Formula & Symmetry & System & Method & Remark & Formation energy [eV] \\
\hline
ordered InP$_{0.5}$As$_{0.25}$Sb$_{0.25}$ & No. 38 & neutral As on the In site (AsIn) (next to 2 P and 2 Sb), 32 atoms per supercell, pure elements as reference & PBE & - & 1.25 \\
SiO2 & C2 & neutral O interstitial, 24-atom cell, O-rich & PBE & doubtful: it includes the strain energy of another functional's geometry & 1.65 \\